{"formula": "SnHgSe2", "sg": "#160", "case": "2D sheet, 2-layer slab", "xc": "HSE06+D3(BJ)", "remark": "doubtful", "ionization potential [eV]": 4.31}
{"formula": "Rb2SbF5", "sg": "Cmcm", "case": "(001) surface, 10.2 Å film", "xc": "HISS+SOC", "ionization potential [eV]": 7.45}
{"formula": "BaBiBO4", "sg": "C2/m", "case": "(001) surface, 12.8 Å film", "xc": "GGA-PBEsol", "ionization potential [eV]": 5.53}
{"formula": "SnTiO3", "case": "sheet", "xc": "GGA-PBEsol", "ionization potential [eV]": 5.39}